Calculated properties

[r2SCAN meta-GGA] W_Sc at the Σ5 (310)[001] STGB in L1₂ Al3Sc, one impurity atom per 1.06 nm² (remark: not checked against measurements): free-surface minus interface segregation energy per solute atom (Rice-Wang, negative = embrittling), with the most stable site on either fracture surface = 0.10 eV, ΔW_sep (solute at its lowest-energy fracture-surface site) = 0.02 J m-2, free-surface segregation energy ΔE_seg^FS in Al3Sc, relative to the solute on a substitutional bulk site, for the most stable site on either fracture surface (negative = segregation favored) = -0.68 eV
[r2SCAN meta-GGA] hydrogen atom occupying an interstitial hole at the Σ3 (112)[1-10] symmetric tilt CSL boundary in CsCl-structure NiAl, one impurity atom per 0.80 nm² (remark: not checked against measurements): free-surface minus interface segregation energy per solute atom (Rice-Wang, negative = embrittling), with the most stable site on either fracture surface = -1.03 eV, ΔW_sep (solute at its lowest-energy fracture-surface site) = -0.21 J m-2, free surface segregation energy E_seg (bulk NiAl interstitial reference, solute in its lowest-energy site on either fracture surface, exothermic negative) = -1.39 eV
[r2SCAN meta-GGA] interfacial Ag in the Cu(111)/N-TiN(111) coincidence interface (N-terminated TiN), one solute per 0.66 nm² of interface, lattice-matched at 4:3 surface cells with a 30° twist, mismatch strain of -2.4% and -2.4% taken up by TiN (remark: this method missed its lab check; an idealized interface, with no sites tried inside the TiN): change in Griffith work of interfacial separation per solute atom (Rice-Wang, negative if embrittling), solute on the copper fracture surface = -0.57 eV, work of separation with solute minus that without, per area (solute on the Cu side of the fracture) = -0.14 J m-2
[RPBE] Ru at the Σ13 (431)[-111] symmetric tilt grain boundary in fcc Cu, one impurity atom per 0.98 nm² (remark: only its sign in r2SCAN was checked against measurements): free-surface minus interface segregation energy per solute atom (Rice-Wang, negative = embrittling), with the most stable site on either fracture surface = -0.01 eV